Computed values

We ran r²SCAN on Yb3Zn11 (Immm) and found that its ρλ figure of merit along the worst transport axis is 18.7 ×10⁻¹⁶ Ω m².
When Ni3V2B2 (Cmmm) is calculated with r²SCAN, the ρλ figure of merit along the worst transport axis is 21.7 ×10⁻¹⁶ Ω m².
We ran r²SCAN on Sn2Pd2Mg3 (C2/m) and found that its ρλ figure of merit along the worst transport axis is 20.4 ×10⁻¹⁶ Ω m².
We ran r²SCAN on Ti6C5 (C2/m) and found that its ρλ figure of merit along the worst transport axis is 25.4 ×10⁻¹⁶ Ω m².
We ran r²SCAN on AlW5V6 (Cmmm) and found that its ρλ figure of merit along the worst transport axis is 14.6 ×10⁻¹⁶ Ω m².
We ran r²SCAN on Fe3VTi2 (P4/mmm) and found that its ρλ figure of merit along the worst transport axis is 9.84 ×10⁻¹⁶ Ω m² and its transport spin polarisation is 47 %.
We ran r²SCAN on Y7SbS5 (Cmcm) and found that its ρλ figure of merit along the worst transport axis is 40.5 ×10⁻¹⁶ Ω m².
When CoMn3As2 (P-4m2) is calculated with r²SCAN, the ρλ figure of merit along the worst transport axis is 222 ×10⁻¹⁶ Ω m².
When VFe2B4 (Immm) is calculated with r²SCAN, the ρλ figure of merit along the worst transport axis is 28.1 ×10⁻¹⁶ Ω m².
When VNbSi (Pnma) is calculated with r²SCAN, the ρλ figure of merit along the worst transport axis is 25.7 ×10⁻¹⁶ Ω m².
When PuPaS3 (Pnma) is calculated with r²SCAN, the ρλ figure of merit along the worst transport axis is 141 ×10⁻¹⁶ Ω m² and the transport spin polarisation is -15 %.
When CuPdNi2 (P4/mmm) is calculated with r²SCAN, the ρλ figure of merit along the worst transport axis is 7.23 ×10⁻¹⁶ Ω m² and the transport spin polarisation is 29 %.